BiNbSe4 (Cmmm) by r2SCAN meta-GGA (remark: doubtful: it includes the strain energy of another functional's geometry) => formation enthalpy -0.4 eV per atom
spinel Y₂CdSe₄ (Fd3̄m) by DFT (PBEsol) => formation enthalpy -1.5 eV per atom
Cd₃Mg₂S₄Te (I4̄m2) by WC (remark: doubtful: it includes the strain energy of another functional's geometry) => formation enthalpy -0.9 eV per atom
SnTi₂SrBa₂O₉ (Cmmm) by vdW-DF => formation enthalpy -3.1 eV per atom